Calculated properties

Fe4Al3 in I4/mmm
functional: EAM (force field)
remark: doubtful: it relaxed to a cell whose proportions differ from the given one's by over 8%
incompressibility: 101 GPa

Au1 F6 Rb2 Tl1 in Fm-3m
functional: MACE-MPA-0 (machine-learned potential)
average volume per atom: 20.1 Å³ per atom

S4 V1 Y1 in I41/a
functional: PET-OMAD-S (machine-learned potential)
elastic stiffness coefficient c11: 105.8 GPa
elastic stiffness coefficient c12: 62.01 GPa
elastic stiffness coefficient c13: 58.08 GPa
elastic stiffness coefficient c33: 97.12 GPa
elastic stiffness coefficient c44: 16.74 GPa

In1 Sr2 in P-62m
functional: HSE12
minimum optical phonon frequency ω_min at the Γ point (imaginary modes negative): 40.48 cm⁻¹

Nb1 S1 Se2 Te3 Zr2 in Cm
functional: rVV10
minimum optical phonon frequency ω_min at the Γ point (imaginary modes negative): 48.18 cm⁻¹

TiWRu3Al3 in Pmm2
functional: hybrid DFT (HSE06)
D(E) averaged from about 0.2 eV below to about 0.2 eV above EF: 0.433 states/eV per atom

Pd2 Si2 Ti1 Zr1 in R3m
functional: hybrid DFT (HSE06)
calculated VBM–CBM gap: 1.10 eV

Hf2 S7 Se1 Zr2 in Cm, at 2 GPa
functional: DFT (r2SCAN)
average volume per atom: 22.8 Å³ per atom